Computed values

Compound; Symmetry; System; Method; Remark; Result
amorphous oxide of Ga and Zn in the atomic ratio 1:5; -; "O atom (bonded to 4 Zn; 2.92 Å from the defect) at an O vacancy holding two H (charge +2; as one H on metal and a hydroxyl; the missing O was bonded to 4 Zn; nearest metals Zn at 1.9 Å, Zn at 1.9 Å, Zn at 2.3 Å, Zn at 2.9 Å and Zn at 3.1 Å)"; r2SCAN; "such values missed their lab check; a learned potential made the glass"; "nuclear quadrupole coupling constant C_Q of ¹⁷O -2.10 MHz; asymmetry parameter of the nuclear quadrupole interaction 0.30"
initially clean Si(100)-p(2×2) buckled-dimer surface with Cl at a coverage of 10.2 × 10¹⁴ cm⁻²; -; one impact of a neutral 15 eV Ar atom, straight down the normal, aimed 1.55 Å off the Cl atom sitting 0.7 Å below the top and 1.81 Å off the Cl atom sitting 1.9 Å below the top, slab at 0 K, depth measured downward from the host's highest atom, negative above; r2SCAN molecular dynamics; "the total energy wasn't well conserved; one trajectory, not a mean"; "total kinetic energy of the slab atoms after 1.3 fs 0.00 eV; total kinetic energy of the slab atoms after 8.9 fs 0.00 eV; total kinetic energy of the slab atoms after 16.6 fs 0.01 eV; total kinetic energy of the slab atoms after 24.6 fs 0.25 eV; total kinetic energy of the slab atoms after 29.9 fs 1.01 eV; total kinetic energy of the slab atoms after 33.6 fs 1.87 eV"
reaction Ir(CH2CHCHCH2)(Cp)* → Ir(Cp)* + CH2CHCHCH2* on Ir(111) precovered with 5.6 NH per nm²; -; slab cell with a surface area of 1.61 nm²; harmonic transition-state theory on RPBE//rev-vdW-DF2; "the layer has a lower arrangement that the search missed; counts from the reactant's rearranged layer; the top may be too high, as its layer is in a higher form than the reactant's; the search may have missed a lower arrangement of the layer; DFT didn't follow the whole path; may be too fast, as any rise to the separated fragments isn't counted"; log₁₀ of the reaction probability per gas-surface collision at 300 °C, without blocking by the layer -30.9
HfZrO4 (HZO); Pc; Sc_Hf defect, polar orthorhombic phase, Hf and Zr in alternate (001) planes, charge +1, spin 1, about C1 symmetry, nucleus: O with 1 Hf at 2.03 Å, 1 Sc at 2.14 Å and 1 Zr at 2.15 Å, 2.65 Å from the atom with the most spin; r2SCAN on HSE06 geometries; "a lower, rearranged state exists; in a test radical the isotropic part was over 25% off the all-electron value"; "isotropic ¹⁷O HFCC -9.01 MHz; ¹⁷O dipolar hyperfine coupling T (A∥ = a_iso + 2T) -5.61 MHz"
gas-phase dissociative ionization e⁻ + GeCl3(hfac) → GeCl2(hfac) + Cl⁺ + 2 e⁻; -; hfac: hexafluoroacetylacetonato; ωB97M-V//ωB97X-D3(BJ); not checked against measurements; thermochemical threshold E_th(0 K) 15.96 eV
Ru(EtCp)2 adsorbed on hydroxylated β-Ga2O3(010), with 5.8 terminal OH and 5.8 bridging OH per nm²; -; undissociated, 0.73 molecules/nm²; r2SCAN+rVV10; not checked against measurements; adsorption energy, defined as E(adsorbate/surface) − E(surface) − E(free adsorbate) -1.08 eV
rutile-phase TiO2 containing 1 Pb in place of Ti and 2 F in place of O per 16 formula units; -; most stable configuration found, fully relaxed cell, C2 symmetry; DD-PBE0 on r2SCAN+rVV10 geometries; "not checked against measurements; the rutile cell can't hold a distortion that may lower it"; computed energy band gap 1.78 eV
zinc-blende gallium antimonide; -; (Ga_Sb + H_i) complex, defect charge -1, Cs symmetry, near-C3v geometry; PBEsol at r2SCAN's lattice; -; d_min(H–Ga) at the defect (64-atom host supercell, 1 k-point) 1.642 angstrom
SiHCl3* dissociation to SiHCl2* and Cl* on the Ni/Si-terminated NiSi(111) surface at a preadsorbed PF3 coverage of 2.6 nm⁻²; -; slab cell with a surface area of 1.16 nm²; optB88-vdW//rev-vdW-DF2; "the same calculation in rev-vdW-DF2 missed its lab check on clean surfaces' barriers; the layer rearranges into a higher form than its reference, and a lower one may exist; the saddle is mainly another motion than the bond's breaking"; "barrier height from the adsorbed reactant to the transition state 0.74 eV; activation energy of the reverse reaction from the separately adsorbed products 2.10 eV; energy of the activated complex relative to the reactant in the gas phase 0.23 eV"
polar o-HfO2 co-doped on the cation sublattice with Mg (3.12%) and W (3.12%); -; fully relaxed (zero stress), one Hf30MgWO64 SQS realization, single ferroelectric domain, Voigt axes 1 ∥ long lattice vector and 3 ∥ P counted from fluorite; r2SCAN; not checked against measurements; "C11 349 GPa; C22 402 GPa; C33 397 GPa; C23 127 GPa; C13 97 GPa; C12 131 GPa"
V_O centre in the near-interface region of Al2O3 on cation-terminated In0.5Ga0.5As(001); -; 5.8 Å into the amorphous Al2O3 from interface 1, the upper cation-terminated (001) face of In0.5Ga0.5As against Al2O3, total charge 0, reaction: the O vacancy + H2 → 2 H on its cations; RPBE; "one path at one site in one model; the H2 is bound to the site; not checked against measurements"; "forward barrier height 0.07 eV; reverse barrier 1.67 eV; reaction energy, ΔE -1.60 eV"
C2H5* dissociation into CH3CH* and H* on Al-terminated Al3Ti(110) with 10.7 preadsorbed C atoms per nm²; -; slab cell with a surface area of 1.4 nm²; r2SCAN+rVV10//rev-vdW-DF2; "the same calculation in rev-vdW-DF2 missed its lab check on clean surfaces' barriers; the surface itself rearranges; the layer rearranges into a lower form than its reference; the layer has a lower arrangement that the search missed; the barrier may be too high, as the path starts above the reactants' lowest state; counts from the reactant's rearranged layer; the top may be too high, as its layer is in a higher form than the reactant's; may include a further rebuilding of the surface"; barrier height from the adsorbed reactant to the transition state 1.88 eV
wurtzite-type ZnO(0001) layer contacted on both sides by grounded CoAl(110) electrodes; -; 8 cation planes thick, CsCl-type CoAl strained to fit the film, single domain; spin-polarized r2SCAN+rVV10 on geometries relaxed without spin; "the same calculation in HSE06 missed its lab check; an interface reacted; carriers spilled into the film in r2SCAN+rVV10, so barriers and fields reflect a pinned band edge, not the interface"; "electron injection barrier at the electrode from which the polarization points away -0.98 eV; Schottky barrier for electrons Φ_Bn (P toward the contact) 0.16 eV; p-type SBH (polarization away from the interface) 2.16 eV; hole barrier Φ_h at the interface with positive bound polarization charge 1.02 eV"
threefold-coordinated Si (three Si neighbours) with added SH, close to the interface of HfSiO4 on Si(001); -; bottom interface Si(001)/HfSiO4, no. 2, 0.6 Å on the Si side; HISS; "one site in one model; the site was built around H, so may be tight; a lower structure may be missing; its depth differs with its charge; not checked against measurements"; "SH-radical binding energy (bound if >0), q = 0 before and after binding 2.95 eV; binding energy (bound if positive) w.r.t. the free SH radical, p-type limit with E_F at the VBM of Si 2.75 eV; binding energy relative to an isolated SH radical (positive if bound), E_F at the middle of the Si gap 2.95 eV; SH binding energy vs. the free radical, positive when bound, E_F at the Si CBM 2.75 eV"
β-Si3N4(0001) slab with 6.0 F atoms and 6.0 NH groups per nm²; -; one impact of a neutral 25 eV Ar atom, polar angle 0°, aim 0.1 Å from highest Si, trajectory clearing F at 1.1 Å above the top by 0.93 Å and Si at 0.1 Å below the top by 0.10 Å, T_slab = 0 K; r2SCAN molecular dynamics; one trajectory, not a mean; "max. recoil KE of any N slab atom 1.18 eV; max. recoil KE of any H slab atom 0.33 eV; max. recoil KE of any F slab atom 9.37 eV"
antipolar orthorhombic (Pbca) Hf0.5Zr0.5O2 with S on 1.56% of the anion sites; -; stress-free, one quasi-random Hf16Zr16O63S cell; r2SCAN+rVV10; -; "average effective coordination number of S 3.3; mean bond length of sulfur atoms 2.443 angstrom"
quartz (silica); P3_221; (C_O + F_O) complex, spin-polarized, total moment 1 μB at charge state 0 and 0 μB at charge state -1; HISS; such values missed their lab check; "vertical luminescence energy for conduction-band electron capture, initial defect charge 0 2.46 eV; vertical optical transition energy for electron ionization at q = -1 4.94 eV; vertical emission energy for radiative hole capture at charge state -1 4.03 eV; vertical photoionisation energy for hole release from charge state 0 6.51 eV"
clean Ag(111); -; band of the symmetric N-C stretch of CH3 bonded to N (one mode per cell) at the reacting site after the step SiMe3(NMe2) → SiMe3* + NMe2*, 1.2 nm² per periodic cell; rev-vdW-DF2; "such values missed their lab check in r2SCAN+rVV10; the product may have lower forms"; harmonic frequency 898 1/cm
first intermediate in the cleavage of the Si–Ge bond of the SiGe cluster model SiF3-Ge(SiH3)3 by HF2⁻ in water; -; "3 further explicit waters, etchant at 1 mol/L, associative path; at this point: adduct"; B3LYP-D4/C-PCM; -; Si–Ge(leaving group) distance 2.393 angstrom
zircon-type ZrSiO4; -; (La_Zr + N_O) complex, charge 0, spin 1, about Cs symmetry, nucleus: O with 1 Si at 1.63 Å and 2 Zr at 2.15 to 2.30 Å, 2.59 Å from the atom with the most spin, mean of 2 alike; PBEsol on HSE06 geometries; the ground state is unsure; "isotropic ¹⁷O HFCC -7.27 MHz; ¹⁷O dipolar hyperfine coupling T (A∥ = a_iso + 2T) -7.59 MHz; ¹⁷O quadrupole coupling constant -2.02 MHz; spin-up minus spin-down electron count in the atom's Voronoi cell 0.090 electrons"
antipolar orthorhombic (Pbca) HfO2 doped with 12.5 cat.% Ce; -; in-plane lattice fixed to the polar phase's (001) plane at -2% biaxial strain, most stable orientation of this phase, one Hf28Ce4O64 special quasirandom structure; HSE06 on r2SCAN+rVV10 geometries; not checked against measurements; total energy difference with respect to the Pca2_1 ferroelectric film -40.4 meV per formula unit
antimony-doped zinc blende AlN, 4.17 at.% on the cation sublattice; -; σ = 0, single SQS configuration, Al46Sb2N48; r2SCAN+rVV10; not checked against measurements; energy referenced to the wurtzite polymorph 51.0 meV per formula unit
reaction AlH(N(CH3)2)2* → AlH(N(CH3)2)* + N(CH3)2* on Al-terminated D023-ZrAl3(110); -; -; harmonic transition-state theory on RPBE//rev-vdW-DF2; -; "log10(k_f/s⁻¹) at 200 °C 5.9; log10(k_f/s⁻¹) at 300 °C 7.3; log10(k_f/s⁻¹) at 400 °C 8.3; log10(k_rev/s⁻¹) at 300 °C, per site at unit coverages 5.5; common logarithm of the reaction probability per molecule striking the surface from the gas at 300 °C 0.0"
anatase-type TiO2 with Ti-site co-doping by 1 Al and 1 V per 16 formula units; -; lowest-energy config. found, stress = 0, SG Pm, ideal anatase axes a ≤ b; LDA; "not checked against measurements; includes local shifts around the defects"; "average Ti polar off-centering along a 0.000 angstrom; mean Ti polar displacement ⟨u_b⟩ 0.005 angstrom; average Ti polar off-centering along c 0.002 angstrom"
amorphous oxide of Ga and Zn in the atomic ratio 1:2; -; "O atom (bonded to 4 Zn; to 3 Zn without the defect; 3.15 Å from the defect) at an O vacancy holding one H (charge +1; as H on metal; the missing O was bonded to 2 Ga and 1 Zn; nearest metals Ga at 2.1 Å, Zn at 2.3 Å, Ga at 2.4 Å, Ga at 3.0 Å and Zn at 3.2 Å)"; r2SCAN; "such values missed their lab check; a learned potential made the glass; includes a lasting rearrangement of the glass"; "nuclear quadrupole coupling constant C_Q of ¹⁷O 1.67 MHz; asymmetry parameter of the nuclear quadrupole interaction 0.37"
(0001)-oriented wurtzite Al0.67Sc0.33N between shorted (110)-oriented molybdenum electrodes; -; 8 cation planes thick, ordered alloy with zigzag chains of the rarer cation, bcc Mo strained to fit the film, single domain, with 1/3 F added for each outermost cation at its top interface, polarized toward the top interface; LDA on r2SCAN+rVV10 geometries; the same calculation in HSE06 missed its lab check; "electron injection barrier at the electrode from which the polarization points away 0.74 eV; Schottky barrier for electrons Φ_Bn (P toward the contact) 1.05 eV; p-type SBH (polarization away from the interface) 2.04 eV; hole barrier Φ_h at the interface with positive bound polarization charge 1.74 eV"
alpha-Al2O3; R-3c; Zr on Al's site next to interstitial H, charge +1, spin 1/2, about C1 symmetry; PBEsol on HSE06 geometries; this charge is never the stable one; "net unpaired spin on all aluminum atoms combined 0.02 electrons; net unpaired spin on all hydrogen atoms combined 0.49 electrons; net unpaired spin on all oxygen atoms combined 0.37 electrons; net unpaired spin on all zirconium atoms combined 0.12 electrons"
a free-standing (001) film of 6 cation layers cut from polar orthorhombic (Pca21) ZrO2; -; polar axis c, 1×2 cell, with 2 × (OH⁻ added on the positive face and H⁺ added on the negative face), doped with 2 Nd for Zr and 1 O vacancy per 53 Å² cell, dopants in the outermost cation layer at the polarization's negative face; one-shot HSE06 on r2SCAN+rVV10 orbitals and geometries; not checked against measurements; solution energy of Nd taking up hexagonal Nd2O3 and giving off monoclinic ZrO2 -0.553 eV per Nd
wurtzite zinc oxide; P6_3mc; (N_O + Li_i) complex, charge +1, spin 1/2, about Cs symmetry, nucleus: O with 1 Li at 1.92 Å and 4 Zn at 2.02 to 2.08 Å, 3.03 Å from the atom with the most spin, mean of 2 alike; HSE06; -; "principal component of A(¹⁷O) with the smallest absolute value -2.58 MHz; ¹⁷O HFC principal value A_ii (second largest in magnitude) -2.74 MHz; oxygen-17 hyperfine interaction tensor eigenvalue farthest from zero -13.8 MHz; core spin-polarisation contribution to A_iso(¹⁷O) 2.93 MHz"
lone Ta adatom on W-terminated WC(0001) with nothing else adsorbed; -; -; transition-state theory on r2SCAN+rVV10; this method missed its lab check on barriers; "site-to-site jump frequency per path along the easiest direction at 25 °C 160000 s⁻¹; site-to-site jump frequency per path along the easiest direction at 100 °C 4.3e+06 s⁻¹; site-to-site jump frequency per path along the easiest direction at 250 °C 1.9e+08 s⁻¹; site-to-site jump frequency per path along the easiest direction at 400 °C 1.5e+09 s⁻¹"
an extra Sn atom in amorphous HfO2; -; charge +1, Fermi level at mid-gap, mean over cells' lowest sites; HSE06 on r2SCAN geometries; "not checked against measurements; a learned potential made the glass; an electronic state is unsure; the glass settled further in some cells"; formation energy with μ_Sn set to the energy of an isolated Sn atom -1.36 eV
interstitial nitrogen impurity just beneath the (111) face of copper; -; N adlayer at 9.9 at./nm² (5 at./cell), most weakly held atom buried at its energetically preferred site 2.15–4.3 Å down, rest of the layer still on the surface; RPBE on rescaled rev-vdW-DF2 geometries; "the same calculation in rev-vdW-DF2 missed its lab check on pure metals; the layer reconstructs the surface, and other reconstructions may be lower; metastable, as a structure with two adatoms bonded lies lower; reference state: metastable, as a structure with two adatoms bonded lies lower"; ΔE relative to on-surface N -0.83 eV